{"formula": "β-Si3N4(10-10) with 4.5 NH2 and 4.5 NH per nm²", "case": "surface N atom (bonded to 2 H, and to O of the adsorbate; donating an H bond to N; 0.3 Å above the adsorbate-free surface's top heavy atom) beside reacted O2 (split into O (on Si) and H2NO (with NH2 from the slab, with no bond to the surface)), coverage 0.76 per nm²", "xc": "r²SCAN ΔSCF on r²SCAN+rVV10 geometries", "remark": "its lab check passed, but had no case like this; other products may be lower", "initial-state component of the N 1s binding energy shift with respect to the substrate line [eV]": 4.43}